DFT results

amorphous InGaZnO4 (cooled at 3 K/ps), O atom (bonded to 1 Ga and 2 Zn; 3.06 Å from the defect) at an O vacancy (charge 0; the missing O was bonded to 3 In; nearest metals In at 1.9 Å, In at 2.0 Å, In at 2.1 Å, Zn at 2.9 Å and Ga at 3.4 Å) / HSE06 on r2SCAN geometries (remark: such values missed their lab check; a learned potential made the glass) / electric quadrupole coupling constant C_Q of the O-17 nucleus: 5.39 MHz
amorphous In2O3, O atom (bonded to 4 In; 3.01 Å from the defect) at an O vacancy holding two H (charge +2; as one H on metal and a hydroxyl; the missing O was bonded to 4 In; nearest metals In at 2.1 Å, In at 2.5 Å, In at 2.8 Å, In at 2.9 Å and In at 3.5 Å) / r2SCAN (remark: such values missed their lab check; a learned potential made the glass) / electric quadrupole coupling constant C_Q of the O-17 nucleus: 0.98 MHz / EFG asymmetry parameter η: 0.46